Calculated properties

- KY4CoNi2C9 (Pmn21): DFT-r2SCAN (remark: the crystal is unstable) energy given off on taking up solid Mg 0.05 eV per Mg atom
- ZrSe2 on MoTeS: r2SCAN+rVV10 with HSE06 band edges electron barrier from the lower sheet into the upper -0.168 eV
- cubic CaS(100)/tetragonal Zn<sub>3</sub>P<sub>2</sub>(001) heterointerface: r2SCAN+rVV10 with HSE06 band edges valence offset (film less substrate) -2.89 eV, conduction offset (film less substrate) -0.670 eV
- NaCl-type thorium(IV) carbide, partner: SrTiO3(001): r2SCAN with HSE06's edges Schottky barrier for electrons against SrTiO3(001) by r2SCAN with HSE06's edges 0.56 eV, Schottky barrier for holes against SrTiO3(001) by r2SCAN with HSE06's edges 2.78 eV